| compound | symmetry | case | method | remark | result | experimental value |
|---|---|---|---|---|---|---|
| CuNbO3 | C2/m | +1.6% biaxial strain in the (001) plane | PET-OMAD-S+D3(BJ) (machine-learned potential) | - | ΔE vs. the undeformed cell 2.277 meV/atom; mean biaxial stress (tension positive) 1.618 GPa | - |
| GaAlAsSb | Pmm2 | under 4.5 GPa pressure | DFT (r2SCAN) | - | calculated minimum vertical band gap 0.786 eV | - |
| Al2S3 | Imm2 | - | hybrid DFT (HSE06) | - | calculated minimum vertical band gap 3.054 eV | Al2S3 (α, P61): band gap = 4.1 eV (300 K) |
| Sr2NiGe | R3m | - | OFR2 | - | volume 30.7 Å3/atom | - |
| CsRbCa2As2 | P4mm | with the lattice vectors of CsRbCa2P2 | DFT (PBEsol) | - | calculated minimum vertical band gap 1.711 eV | - |
| Sc2Cd | P63/mmc | - | SevenNet-l3i5 (machine-learned potential) | - | ΔHf -0.21 eV per atom | - |
| BeCd2ZnTe4 | R3m | biaxially strained by +1% in the (0001) plane | DFT (PBEsol) | - | ΔE vs. the undeformed cell 1.466 meV/atom; mean biaxial stress (tension positive) 0.790 GPa | - |
| TiTaCr4 | F-43m | +2% biaxial strain in the (110) plane | DFT (LDA) | - | electronic density of states near the Fermi level (within about 0.2 eV) 0.653 states/eV per atom; ΔE vs. the undeformed cell 11.89 meV/atom; mean biaxial stress (tension positive) 7.029 GPa | - |
| Ti2Sn | I4/mmm | +3.6% shear deformation between [001] and [100] | rev-vdW-DF2 | without LO-TO splitting | highest-frequency Γ mode without LO–TO splitting 257 cm⁻¹ | - |
| B6P2AsSb3 | P3m1 | - | DFT (r2SCAN) | - | lowest Γ-point phonon frequency excluding acoustic modes (imaginary reported as negative) 65.72 cm⁻¹ | - |
| Pd9Ag2Au | P-3m1 | - | WC | - | calculated band gap Eg 0.00 eV | - |
| Au2ZnSiS2Te2 | C2 | - | TM | doubtful: the cell isn't fully relaxed | average electron effective mass 0.30 m₀ | - |